r2SCAN+rVV10 shifted to the HSE06 gap predicts that TaLiNa2S4 (P-42m, tetragonal) has an onset of direct absorption at 1 per μm of 4.32 eV, a theoretical onset above band gap of 0.16 eV, an onset of direct absorption at 10 per μm of 4.34 eV, a direct absorption at 589 nm of 0.00 per μm and an efficiency of an ideal solar cell 0.5 μm thick by direct absorption of 0.0 %. r2SCAN meta-GGA gives Al4Y3 (Immm, orthorhombic) a shear modulus of 51.9 GPa, a Young's modulus of 124 GPa, a Poisson ratio of 0.20, a density of 3.85 g/cm³, a hydrostatic bulk modulus of 65.6 GPa and a universal anisotropy index of 1.1. r2SCAN meta-GGA predicts that Zn3Ir4Ti (I4/mmm, tetragonal) has an absorption of a small sphere in water (400 to 700 nm) of 10 μm²/μm³ and an absorption of a small sphere in water (700 to 1350 nm) of 6.2 μm²/μm³. r2SCAN+U predicts that WYRa2O6 (R-3m, rhombohedral) has an electron mass (in the ab plane) of 1.2 m_e and an electron mass (along c) of 1.0 m_e. r2SCAN+rVV10 predicts that PaAg3Cl8 (C222, orthorhombic) has a formation energy of -1.4 eV/atom. r2SCAN meta-GGA predicts that YSc5In4 (P4/mmm) has a shear modulus of 27.7 GPa, a Young's modulus of 72.8 GPa, a Poisson ratio of 0.31, a density of 5.43 g/cm³, a hydrostatic bulk modulus of 64.8 GPa and a universal anisotropy index of 4.6. r2SCAN meta-GGA predicts that AuCu5Sc6 (Cmmm, orthorhombic) has a permittivity at 633 nm (ε1) of -3.0 and a permittivity at 633 nm (ε2) of 7.0. r2SCAN meta-GGA gives GaCo3Tb3 (Cmcm, orthorhombic) a mean Bader charge (Tb) of 1.30 e, a mean Bader charge (Co) of -1.07 e and a mean Bader charge (Ga) of -0.69 e. r2SCAN+rVV10 predicts that Tl5KBr6 (C2/m, monoclinic) has an electron density of states mass of 0.88 m_e, an effective density of conduction states at 300 K of 2.1e+19 per cm³, a distance to the next conduction band of 0.75 eV, a hole mass of 0.75 m_e, a hole density of states mass of 1.3 m_e and an effective density of valence states at 300 K of 3.8e+19 per cm³. r2SCAN meta-GGA gives AuRh2Hf2 (P4/mbm, tetragonal) a permittivity at 633 nm (ε1) of 1.7 and a permittivity at 633 nm (ε2) of 17. r2SCAN meta-GGA predicts that In3CuNi2Mg3 (P-62m, hexagonal) has a states at the Fermi level per eV per atom of its element (Ni 3d) of 0.34, a states at the Fermi level per eV per atom of its element (Cu 3d) of 0.036, a states at the Fermi level per eV per atom of its element (In 5s) of 0.046 and a states at the Fermi level per eV per atom of its element (In 5p) of 0.34. r2SCAN meta-GGA gives Ga3Au2La (C2/m, monoclinic) a states at the Fermi level per eV per atom of its element (La 5d) of 0.75, a states at the Fermi level per eV per atom of its element (La 4f) of 0.13, a states at the Fermi level per eV per atom of its element (Au 5d) of 0.097, a states at the Fermi level per eV per atom of its element (Ga 4s) of 0.046 and a states at the Fermi level per eV per atom of its element (Ga 4p) of 0.39. r2SCAN meta-GGA predicts that Fe3Sc2Ge4 (Fmmm, orthorhombic) has a nearest neighbours (Fe–Ge) of 2.46 Å and a nearest neighbours (Sc–Ge) of 2.84 Å. r2SCAN shifted to the HSE06 gap predicts that Sc2Lu4C3S3 (C2/c, monoclinic) has a theoretical onset above band gap of 0.61 eV, an onset of direct absorption at 10 per μm of 1.25 eV, a direct absorption at 589 nm of 18 per μm and an efficiency of an ideal solar cell 0.5 μm thick by direct absorption of 8.9 %. r2SCAN meta-GGA predicts that Ni13Ga3Ge6 (P3121) has a mean Bader charge (Ni) of -0.15 e, a mean Bader charge (Ga) of 0.39 e and a mean Bader charge (Ge) of 0.13 e. r2SCAN meta-GGA gives Bi2Pd3Te2 (C2/m, monoclinic) a nearest neighbours (Pd–Te) of 2.62 Å and a nearest neighbours (Pd–Bi) of 2.86 Å.